Calculated properties

When the (010) surface plane of AlGaInP3 (Cm) (4.0 Å thick) is calculated with PET-OMat-S (machine-learned potential), the surface energy is 0.58 J/m².

When a neutral interstitial F atom (F_i) in AlIn2N3 (P3m1) (supercell of 36 atoms) is calculated with PBE+D3 (remark: doubtful), the net magnetic moment of the simulation cell (spin only) is 0.000 Bohr magnetons and the maximum spin magnetic moment on a single atom is 0.000 Bohr magnetons.